an isolated neutral Si–Cd atom pair (most stable electronic state found, E = 0 for the dissociated atoms) was studied in scalar-relativistic Hartree-Fock (remark: not checked against measurements), where its interaction energy (1.8 Å apart) equals 4.771 eV, its interaction energy (2 Å apart) equals 1.971 eV, its interaction energy (2.2 Å apart) equals 0.584 eV and its interaction energy (2.4 Å apart) equals -0.033 eV.

Within HSE06-D3(BJ)//r2SCAN+rVV10, the reaction BH2* → BH* + H* (decomposition of an adsorbed fragment; the group's H moves to a surface Ge atom that is three or more bonds from its site, and its B atom bonds to a surface Ge atom that is bonded to its site) at the two atoms of one dimer (Ge-BH2 and Ge-H) on Ge-terminated Si(001)-(2×1), clean apart from the reaction site, with Ge as the top atomic layer (cell cross-section 2.36 nm² parallel to the surface) (remark: r2SCAN+rVV10 missed its lab check on barriers; the surface rearranged as it relaxed) is found to have an activation barrier of 1.76 eV and a reverse barrier of 1.19 eV.

An O atom (bonded to 1 In and 3 Zn at 1.83 to 2.43 Å) in amorphous InGaZnO4 of low density (4.75 g/cm³) (defect-free, quenched sample 6) was studied in LAK on r2SCAN geometries (remark: such values missed their lab check; a learned potential made the glass), where its quadrupole coupling C_Q of ¹⁷O equals -3.28 MHz.

the gas-phase reaction Os(CO)5 → Os(CO)4 + CO was studied in PBE0-D3(BJ), where its Os-C distance to the leaving ligand in the reactant equals 1.952 Å, its total Wiberg-Mayer bond order to the leaving ligand equals 0.83, its relaxed force constant of the bond that breaks equals 305 N/m, its Bader charge on the leaving ligand in the reactant equals -0.14 e and its electronic dissociation energy to unrelaxed fragments equals 275 kJ/mol.

the aqueous cleavage of the Si-C bond of Si(OH)3-CH2SiH3 (a cluster model of SiC or SiCO) by HF with H3O⁺ (3 further explicit waters, etchant at 1 mol/L, its parts already together, dissociative path) was studied in ωB97M-V/C-PCM//B3LYP-D4 (remark: this method missed its lab check; no saddle was found, so a constrained structure stands in for it), where its Gibbs energy of the second transition state relative to the separated reactants (Si-C breaks, 25 °C) equals 134.0 kJ/mol.

Within transition-state theory on r2SCAN+rVV10, a single W adatom at a close-packed step of Ag(100) (remark: this method missed its lab check on barriers; the adatom is metastable, as it's lower once it enters or rearranges the surface; the prefactor is assumed, and may be tenfold off) is found to have a rate per path of hopping on the terrace (25 °C) of 16000 s⁻¹, a rate per path of hopping on the terrace (100 °C) of 680000 s⁻¹, a rate per path of hopping on the terrace (250 °C) of 5e+07 s⁻¹ and a rate per path of hopping on the terrace (400 °C) of 5.4e+08 s⁻¹.

An O atom (bonded to 3 In and 1 Zn; 2.93 Å from the defect) at an O vacancy holding one H (charge +1; as H on metal; the missing O was bonded to 2 In and 1 Ga; nearest metals Ga at 1.6 Å, In at 2.2 Å, In at 2.6 Å, In at 3.2 Å and In at 3.6 Å) in amorphous In-Ga-Zn oxide (In:Ga:Zn = 3:1:1) was studied in DFT (r2SCAN) (remark: such values missed their lab check; a learned potential made the glass; the sign means little, as η is near 1), where its quadrupole coupling C_Q of ¹⁷O equals 2.31 MHz and its field-gradient asymmetry η equals 0.99.

Within HSE06 on r2SCAN geometries, an In atom (neighbours O at 2.10, 2.17, 2.21, 2.23, 2.28 and 2.31 Å; H at 2.30 Å; nearest metal Zn at 3.03 Å; 2.3 Å from the defect) at interstitial H (charge 0; as H on metal; nearest metals Zn at 1.7 Å, Zn at 1.8 Å, In at 2.3 Å, In at 2.7 Å and Zn at 3.5 Å) in amorphous ternary oxide containing indium and zinc in a mole ratio of 1 to 2 (remark: a learned potential made the glass; this method's Ga and In couplings were 30 to 70% too small in two measured radicals; the isotropic part lacks core polarization; this form is never the stable one in HSE06) is found to have an isotropic ¹¹⁵In hyperfine coupling of -118 MHz, a principal ¹¹⁵In hyperfine value (smallest in size) of -114 MHz, a principal ¹¹⁵In hyperfine value (middle in size) of -119 MHz and a principal ¹¹⁵In hyperfine value (largest in size) of -122 MHz.

Within PBEsol ΔSCF on r2SCAN+rVV10 geometries, an N atom (bonded to N) of intact adsorbed N2 on uncovered (111) face of CoSi₂ with a terminal silicon–cobalt–silicon trilayer (surface concentration Γ = 0.91 nm⁻²) (remark: its lab check passed, but had no case like this) is found to have a core-level N 1s binding energy (from the Fermi level, calibrated to one measured line) of 398.80 eV.

In in place of Ti at the head-to-tail 90° domain wall on (101) in tetragonal PbTiO3 (charge -1, defect at (0.5, 0.5, 0.5) of the non-polar parent's cell, one defect per 89 Å² of wall) was studied in r2SCAN on r2SCAN+rVV10 geometries (remark: not checked against measurements; the periodic cell distorts the wall's potential step; uncorrected for its images' field, which can attract the wall; a lower bound), where its highest overall climb for the wall to pass the defect (easier direction) equals 0.178 eV and its highest overall climb for the wall to pass the defect (harder direction) equals 0.178 eV.

the Si-terminated tetragonal MoSi₂(112) surface with one Si atom at 0.5 Å depth replaced by Zr (Zr displaced from the lattice site after relaxation) was studied in r2SCAN+rVV10 on rescaled rev-vdW-DF2 geometries (remark: the same calculation in rev-vdW-DF2 missed its lab check on pure metals), where its substitution energy (Zr taken from solid Zr, Si returned to solid Si) equals -0.31 eV and its segregation energy (from the like site 4.4 Å deep, negative if this site is favored) equals -1.68 eV.

Within r2SCAN+rVV10, Hf₀.₅Zr₀.₅O₂:(Gd,Ta) in the polar Pca2₁ phase, on 6.25% and 6.25% of cation sites respectively (unstressed, disorder represented by a single Hf₁₄Zr₁₄Gd₂Ta₂O₆₄ quasirandom cell) is found to have a volume per cation site of 33.77 Å³ and a mean polar displacement of the anions from their fluorite sites of 0.286 Å.